DFT results

r2SCAN+rVV10 run on amorphous InGaZnO4 with a surface OH density of 6.9 nm⁻², band of the O-H stretch of weakly hydrogen-bonded OH bonded to Ga (one mode per cell) at the reacting site before the step O-H* + O-AlMe2* → (O)2AlMe* + CH4 (earlier: AlMe3 monomer binds at O-H and loses Me as CH4), 1.2 nm² supercell (remark: one small patch, and a learned potential made the glass; noisy force constants) finished: longitudinal Cartesian force constant between the bonded atoms = 48.6 eV/Å²